First-principles data

According to r2SCAN+rVV10, CdZn4S5 (space group I-4) has a rigidity modulus of 30 GPa and a modulus of elasticity in tension of 80 GPa.
According to r2SCAN, Sr14Nb12O42N (space group P-1) (no spin) has a volume per atom of 13.1 Å³/atom.